Calculated properties

TiSn15O32 (Fmmm)
functional: B3LYP
mass per unit volume: 6.61 g/cm^3
E_hull (compound itself excluded from the hull): 10 meV atom⁻¹

LiMgAlSe3 (Cc, No. 9)
functional: DFT-r2SCAN
mass per unit volume: 3.36 g/cm^3
E_hull (compound itself excluded from the hull): 14 meV atom⁻¹
energy of cohesion: 3.73 eV per atom

ScSbS3 (C2/m, No. 12)
functional: optB86b-vdW
mass per unit volume: 3.81 g/cm^3

TiGe (P213, No. 198)
functional: DFT-r2SCAN
mass per unit volume: 6.15 g/cm^3
E_hull (compound itself excluded from the hull): 199 meV atom⁻¹
energy of cohesion: 4.75 eV per atom
electronic density of states at the Fermi level N(EF): 0.91 per eV per atom
expt.: TiGe (orthorhombic, Pmm2): density 5.86 g/cm³